r²SCAN+rVV10 predicts that rhombohedral Tl2HgBe2F8 (space group R-3m) has an in-plane electron effective mass m*_ab of 1.7 m0 and an effective mass of electrons along the crystallographic c axis of 8.4 m0.

DFT-r2SCAN gives trigonal LaPdIrO6 (space group P-31c) an in-plane electron effective mass m*_ab of 14 m0 and an effective mass of electrons along the crystallographic c axis of 37 m0.

r²SCAN+rVV10 gives monoclinic C6H13Cl2NO5 (space group P21) an electron effective mass along b of 4.6 m0, a conduction-band effective mass at 14° from the a axis of 24 m0 and an electron effective mass at 14° from c* of 43 m0.

r²SCAN+U+rVV10 gives monoclinic HgTi2I6 (space group C2/m) an electron effective mass along b of 3.4 m0, a m_e* at 12° from [101] of 4.3 m0 and a [10−1]-direction electron mass of 9.0 m0.

DFT-r2SCAN predicts that trigonal K3Pb2PaO6 (space group P-3m1) has an in-plane electron effective mass m*_ab of 1.0 m0.

r²SCAN+rVV10 gives monoclinic HgSnCl4 (space group C2/c) an a-axis electron effective mass of 0.34 m0, an electron effective mass along b of 1.5 m0 and an electron effective mass perpendicular to the ab plane of 2.4 m0.

DFT-r2SCAN predicts that tetragonal TlCuF3 (space group I4/mcm) has an in-plane electron effective mass m*_ab of 11 m0 and an effective mass of electrons along the crystallographic c axis of 1.7 m0.

r²SCAN+U predicts that Mn3TiO8 (space group P63mc) has an in-plane electron effective mass m*_ab of 2.5 m0 and an effective mass of electrons along the crystallographic c axis of 2.1 m0.

r²SCAN+rVV10 predicts that monoclinic C14H13NO4 (space group Pc) has a m_n* at 14° to the bc-plane normal of 4.5 m0 and an electron effective mass along a direction 14° from [001] of 16 m0.

r²SCAN+rVV10 predicts that monoclinic GaPuCl5 (space group C2/c) has a m_n* at 3° to the bc-plane normal of 0.70 m0, an electron effective mass along b of 1.4 m0 and an electron effective mass along a direction 3° from [001] of 2.5 m0.

DFT-r2SCAN predicts that ScInS2 (space group R3m) has an in-plane electron effective mass m*_ab of 0.42 m0 and an effective mass of electrons along the crystallographic c axis of 0.39 m0.

r²SCAN+U gives NiTh(PO4)2 (space group P-3m1) an in-plane electron effective mass m*_ab of 14 m0.

DFT-r2SCAN gives CsMg2P3O10 (space group Pbcn) an effective mass of electrons along the crystallographic c axis of 0.45 m0, an electron effective mass along b of 0.52 m0 and an a-axis electron effective mass of 0.55 m0.

DFT-r2SCAN predicts that orthorhombic Cm2SnS5 (space group Pbam) has an effective mass of electrons along the crystallographic c axis of 0.19 m0, an electron effective mass along b of 0.21 m0 and an a-axis electron effective mass of 0.40 m0.

DFT-r2SCAN gives ZnAuF6 (space group P21/c) an electron effective mass along b of 3.7 m0, a m_n* at 9° to the bc-plane normal of 4.9 m0 and an electron effective mass along a direction 9° from [001] of 5.4 m0.

r²SCAN+rVV10 gives monoclinic Tl(NH3)2Cl (space group C2/c) an electron effective mass along b of 1.4 m0, a [10−1]-direction electron mass of 1.6 m0 and a m_e* at 26° from [101] of 2.2 m0.

DFT-r2SCAN predicts that rhombohedral La2AgIrO6 (space group R-3) has an in-plane electron effective mass m*_ab of 1.7 m0 and an effective mass of electrons along the crystallographic c axis of 1.8 m0.

r²SCAN+U predicts that rhombohedral CsFe(CO3)2 (space group R-3) has an in-plane electron effective mass m*_ab of 5.0 m0.

r²SCAN+rVV10 predicts that monoclinic C10H12N4O3 (space group P21) has an electron effective mass along a direction 18° from [001] of 3.3 m0 and a m_n* at 18° to the bc-plane normal of 7.9 m0.

DFT-r2SCAN predicts that orthorhombic Li2MnS2 (space group Ibam) has an effective mass of electrons along the crystallographic c axis of 1.5 m0, an a-axis electron effective mass of 1.6 m0 and an electron effective mass along b of 19 m0.

DFT-r2SCAN gives La2NpPuN6 (space group P21/c) an electron effective mass at 12° from c* of 3.2 m0, a conduction-band effective mass at 12° from the a axis of 11 m0 and an electron effective mass along b of 16 m0.

DFT-r2SCAN predicts that Cu6ZnFe2Sn3S12 (space group I-4) has an in-plane electron effective mass m*_ab of 0.48 m0 and an effective mass of electrons along the crystallographic c axis of 0.24 m0.

DFT-r2SCAN predicts that monoclinic Rb2ZnNp3O12 (space group C2/m) has an electron effective mass along b of 20 m0.

r²SCAN+U gives rhombohedral Ca3Fe2W2O12 (space group R3m) an in-plane electron effective mass m*_ab of 1.2 m0 and an effective mass of electrons along the crystallographic c axis of 5.4 m0.

r²SCAN+rVV10 gives trigonal Mg2SBr2 (space group P-3m1) an in-plane electron effective mass m*_ab of 0.37 m0 and an effective mass of electrons along the crystallographic c axis of 1.0 m0.

r²SCAN+rVV10 gives tetragonal Cs4BiSbCl12 (space group I41/amd) an in-plane electron effective mass m*_ab of 6.7 m0 and an effective mass of electrons along the crystallographic c axis of 22 m0.

DFT-r2SCAN gives CsMgAsO4 (space group R-3) an in-plane electron effective mass m*_ab of 0.44 m0 and an effective mass of electrons along the crystallographic c axis of 0.50 m0.

r²SCAN+rVV10 gives triclinic C2H10Ga2Ge4N2O12 (space group P-1) a m_e* at 7° from [111] of 0.52 m0, a m_e* at 17° from [1−1−1] of 0.57 m0 and a m_e* at 14° from [11−1] of 0.66 m0.

r²SCAN+U gives Sr3YCrO6 (space group R-3c) an in-plane electron effective mass m*_ab of 3.2 m0 and an effective mass of electrons along the crystallographic c axis of 1.5 m0.

r²SCAN+rVV10 gives tetragonal Cs2LiCuCl6 (space group I4/mmm) an in-plane electron effective mass m*_ab of 5.0 m0 and an effective mass of electrons along the crystallographic c axis of 14 m0.

r²SCAN+rVV10 gives monoclinic KYCuBr6 (space group C2) an electron effective mass along b of 8.1 m0, a [101]-direction electron mass of 8.2 m0 and a m_e* at 3° from [10−1] of 36 m0.

DFT-r2SCAN gives trigonal NaLi2YAs2 (space group P-3m1) an in-plane electron effective mass m*_ab of 0.41 m0 and an effective mass of electrons along the crystallographic c axis of 0.84 m0.